Calculated properties

When HfO2 in the polar orthorhombic Pca2_1 structure with La replacing 3.12% and Sc replacing 3.12% of the cations, charge-balanced by vacancies on 1.56% of the O sites (stress-free, Hf30LaScO63 SQS supercell, one configuration) is calculated with r2SCAN+rVV10, the average low-frequency dielectric constant at constant strain is 21.4, the static dielectric tensor component ε_11 at fixed strain, with 1 along the long axis a is 19.4, the ε_b at fixed strain (static) is 22.4 and the static k value along the polar c axis at fixed strain is 22.5. We ran DFT (LDA) on t-HfO2:Gd (P42/nmc) with 6.25% Gd on the cation sublattice and 1.56% charge-compensating V_O on the O sublattice (ε_xx = ε_yy = +3% referred to the polar phase's (001) plane, this phase's own lowest-energy orientation, one SQS realization, Hf30Gd2O63) (remark: the same calculation in r2SCAN+rVV10 missed its lab check; the tetragonal cell is distorted, and is tetragonal only on average) and found that its average low-frequency dielectric constant at constant strain is 25.7, its static permittivity normal to the film at fixed strain, with its fourfold axis in the film's plane is 26.2, its minimum principal static dielectric constant (clamped, constant strain) is 17.8, its intermediate principal value of the clamped static dielectric tensor is 26.1 and its highest principal component of the static clamped-strain permittivity is 33.2. When ZrO2:Y (Pca2₁, 6.25% cation-site substitution, 1.56% of O sites vacant for charge balance) ((111) film, equibiaxial strain 0%, one SQS realization, cell contents Zr30Y2O63) is calculated with DFT-r2SCAN (remark: not checked against measurements), the average low-frequency dielectric constant at constant strain is 26.1, the clamped out-of-plane dielectric constant of the film (static) is 25.8, the direction-averaged optical permittivity is 4.94, the static dielectric tensor component ε_11 at fixed strain, with 1 along the long axis a is 21.7, the ε_b at fixed strain (static) is 27.5 and the static k value along the polar c axis at fixed strain is 29.1. When the anatase modification of TiO2 ((001) film at +3% biaxial strain, space group P41212, the ideal anatase cell's axes a ≤ b, single domain at 0 K and fixed strain) is calculated with DFT-PBEsol (remark: the same calculation in r2SCAN+rVV10 missed its lab check), the average static permittivity ⟨ε_s⟩ is 84.8, the static dielectric constant ε_s normal to the film plane is 49.7, the static κ along the a axis is 102, the b-axis static dielectric constant is 102 and the static permittivity parallel to the c axis is 49.7. We ran DFT-PBEsol on the layered Ruddlesden-Popper perovskite Sr2ZrO4 (single-domain P42/ncm phase at 0 K, (001) thin film with 0% in-plane biaxial strain, axes as in the undistorted RP cell, a ≤ b, strain held fixed) (remark: not checked against measurements) and found that its average static permittivity ⟨ε_s⟩ is 23.3, its static dielectric constant ε_s normal to the film plane is 15.4, its static κ along the a axis is 27.3, its b-axis static dielectric constant is 27.3 and its static permittivity parallel to the c axis is 15.4. When Y,Sc-codoped t-HfO2 (P42/nmc) with 6.25% Y and 6.25% Sc on the cation sublattice and 3.12% of O sites vacant for charge compensation (stress-free, Hf28Y2Sc2O62 SQS supercell, one configuration) is calculated with DFT-PBEsol (remark: the same calculation in r2SCAN+rVV10 missed its lab check; the tetragonal cell is distorted, and is tetragonal only on average), the average low-frequency dielectric constant at constant strain is 27.5, the minimum principal static dielectric constant (clamped, constant strain) is 23.2, the intermediate principal value of the clamped static dielectric tensor is 28.2 and the highest principal component of the static clamped-strain permittivity is 31.0. We ran DFT (LDA) on polar orthorhombic (Pca21) HfO2 with Mg on 3.12% of the cation sites and compensating vacancies on 1.56% of the O sites ((001) film at +1% biaxial strain, one quasi-random Hf31MgO63 cell) (remark: not checked against measurements) and found that its average low-frequency dielectric constant at constant strain is 21.7, its clamped out-of-plane dielectric constant of the film (static) is 21.8, its direction-averaged optical permittivity is 5.07, its static dielectric tensor component ε_11 at fixed strain, with 1 along the long axis a is 19.4, its ε_b at fixed strain (static) is 24.0 and its static k value along the polar c axis at fixed strain is 21.8. When Ge-doped polar orthorhombic (Pca2_1) ZrO2 with Ge on 3.12% of the cation sites and uncompensated vacancies on 1.56% of the O sites (stress-free, Zr31GeO63 SQS supercell, one configuration) is calculated with DFT-HSE06 (remark: not checked against measurements), the average low-frequency dielectric constant at constant strain is 25.0, the direction-averaged optical permittivity is 4.71, the static dielectric tensor component ε_11 at fixed strain, with 1 along the long axis a is 21.9, the ε_b at fixed strain (static) is 26.2 and the static k value along the polar c axis at fixed strain is 26.9. When polar orthorhombic HfO2 (space group Pca2_1) with 3.12% of the cations replaced by Y and 3.12% by Nb (stress-free, Hf30YNbO64 SQS supercell, one configuration) is calculated with DFT-r2SCAN, the average low-frequency dielectric constant at constant strain is 22.3, the static dielectric tensor component ε_11 at fixed strain, with 1 along the long axis a is 19.7, the ε_b at fixed strain (static) is 24.4 and the static k value along the polar c axis at fixed strain is 22.8. We ran DFT (LDA) on monoclinic (P21/c) Hf0.5Zr0.5O2 with Al on 6.25% of the cation sites, Y on 6.25% of the cation sites and compensating vacancies on 3.12% of the O sites (stress-free, one quasi-random Hf14Zr14Al2Y2O62 cell) and found that its average low-frequency dielectric constant at constant strain is 18.0, its minimum principal static dielectric constant (clamped, constant strain) is 15.5, its intermediate principal value of the clamped static dielectric tensor is 18.7 and its highest principal component of the static clamped-strain permittivity is 19.7. When t-HfO2:Sc (P42/nmc) with 18.8% Sc on the cation sublattice and 4.69% charge-compensating V_O on the O sublattice (stress-free, Hf26Sc6O61 SQS supercell, one configuration) is calculated with DFT (LDA) (remark: the same calculation in r2SCAN+rVV10 missed its lab check; the tetragonal cell is distorted, and is tetragonal only on average; nearer to cubic than to tetragonal), the average low-frequency dielectric constant at constant strain is 24.5, the minimum principal static dielectric constant (clamped, constant strain) is 22.6, the intermediate principal value of the clamped static dielectric tensor is 23.7 and the highest principal component of the static clamped-strain permittivity is 27.2. When monoclinic (P21/c) HfO2 with Ce on 12.5% of the cation sites (clamped to the polar phase's (111) plane at +2% biaxial strain, in its own lowest orientation, one quasi-random Hf28Ce4O64 cell) is calculated with DFT (LDA) (remark: not checked against measurements), the average low-frequency dielectric constant at constant strain is 20.7, the static ε^S_33 in the film frame, long axis at ~55° and twofold axis at ~55° to the film normal, normal within the obtuse monoclinic angle is 21.5, the direction-averaged optical permittivity is 5.50, the minimum principal static dielectric constant (clamped, constant strain) is 18.1, the intermediate principal value of the clamped static dielectric tensor is 21.3 and the highest principal component of the static clamped-strain permittivity is 22.6.